Calculated properties

Within r2SCAN+D3(BJ), ordered Al0.25Ga0.75Sb (P3m1) (remark: doubtful: it includes the strain energy of another functional's geometry) is found to have an energy of mixing from AlSb and GaSb in the P63mc structure of 1.808 meV/atom.